Simulation summary

1. clean Ru(0001), reaction Ru(dmbd)(CO)3 → C9H9O3Ru* + H* (by C-H scission; Ru(dmbd)(CO)3 = tricarbonyl(2,3-dimethylbutadiene)ruthenium) at a full inhibitor layer of ethanol (bound by EtOH → C2H5O* + ½ H2; 5.7 per nm²), less one molecule per cell,, 1.57 nm² surface unit cell: r2SCAN+rVV10 (remark: an unconfirmed saddle; the inhibitors move aside, over an unknown barrier) C–H distance of the forming or breaking bond in the activated complex 1.57 Å, H–Ru distance of the forming or breaking bond in the activated complex 1.67 Å, C–Ru distance of the forming or breaking bond in the activated complex 2.14 Å
2. clean W(110), reaction Ru(tmm)(CO)3 → C7H5O3Ru* + H* (by C-H scission; Ru(tmm)(CO)3 = tricarbonyl(trimethylenemethane)ruthenium) at a full inhibitor layer of pyridine (bound by pyridine → C5H4N* + ½ H2; 4.7 per nm²), less one molecule per cell,, 1.48 nm² surface unit cell: r2SCAN+rVV10 (remark: the inhibitors move aside, over an unknown barrier) C–H distance of the forming or breaking bond in the activated complex 1.56 Å, H–W distance of the forming or breaking bond in the activated complex 1.82 Å, C–W distance of the forming or breaking bond in the activated complex 2.32 Å